First-principles data

* beta-Si3N4 (space group P63/m), interstitial O next to interstitial O, charge -2, on the N site with 3 Si at 1.73 to 1.74 Å: r2SCAN meta-GGA Bader charge of N (one atom 1.4 Å from the defect's centre) -1.45 e, Bader charge of Si (mean over 2 atoms 1.7 Å from the defect's centre) 3.10 e, Bader charge of Si (one atom 1.8 Å from the defect's centre) 3.13 e, Bader charge of N (one atom 2.9 Å from the defect's centre, the 3rd highest in value of 3 sorts there) -2.33 e, Bader charge of N (one atom 2.9 Å from the defect's centre, the 2nd highest in value of 3 sorts there) -2.27 e, Bader charge of N (one atom 2.9 Å from the defect's centre, the highest in value of 3 sorts there) -1.60 e